Simulation summary

Task: estimate the r2SCAN+rVV10 result for the (20-21) surface of Hf2GaC (space group P63/mmc).
Answer: surface energy 2.3 J/m²